DFT results

Task: estimate the DFT-r2SCAN result for MnFe14Ga(110) in Cmmm (top layer 4 Fe, then MnFe3 and, on the other side, top layer Fe3Ga, then 4 Fe).
Answer: γ_avg 2.39 J/m^2 and mean surface stress (f_xx + f_yy)/2 (tension positive) 1.7 N/m

Task: estimate the DFT-r2SCAN result for a neutral vacancy on the Mo sublattice in double perovskite Ba2MgMoO6 (Mo-rich limit).
Answer: formation energy without structural relaxation 18.30 eV and net magnetic moment change Δμ 2 μ_B

Task: estimate the r2SCAN with HSE06 band edges result for N substituting for O in wollastonite-1A (monocalcium silicate) (Wyckoff 2i, at 0.27 0.32 0.28 in direct coordinates).
Answer: ε(2+/+) − E_v 0.69 eV, E_c − ε(2+/+) 5.97 eV, ε(+/0) − E_v 1.20 eV, E_c − ε(+/0) 5.46 eV, ε(0/−) − E_v 2.84 eV and E_c − ε(0/−) 3.83 eV

Q: What does r2SCAN with HSE06 band edges give for Cl on O's site in ZnSe2O5 in Pbcn (site 4c at 0 0.43 0.25) (remark: further charges may be stable)?
A: The zero-phonon line (ZPL) for hole capture at q = -1 is 2.42 eV, the structural relaxation energy after a defect of charge -1 captures a hole is 0.96 eV, the average phonon energy ⟨ħω⟩ for hole trapping at a defect of charge -1 is 54 meV, the lower limit on the Huang–Rhys factor for hole capture by a center of charge -1 is 17.7, the classical hole capture barrier from the configuration coordinate diagram (initial charge -1) is 0.55 eV and the peak photon energy emitted if hole capture by the -1 charge state is radiative is 1.46 eV.